DFT results

MACE-MPA-0 (machine-learned potential) gives the (100) facet of monoclinic ordered Sc0.6In0.4N (C2/m) (9.2 Å film) a surface energy per unit area of 1.63 J/m^2.
PET-OMAD-S (machine-learned potential) predicts that the (010) facet of monoclinic ordered PbS0.5Se0.5 (C2/m) (8.4 Å film) has a surface energy per unit area of 0.34 J/m^2.
When Zr (α (hcp), P63/mmc) is measured, the mean surface energy is 1.9 J/m². MS2 gives the (001) surface of Zr (Fm-3m) (6.7 Å film) (remark: doubtful: it includes the strain energy of another functional's geometry) a surface energy per unit area of 1.60 J/m^2.
MEAM (force field) gives the (100) facet of monoclinic CoFe4 (C2/m) (10.5 Å film) a surface energy per unit area of 2.40 J/m^2.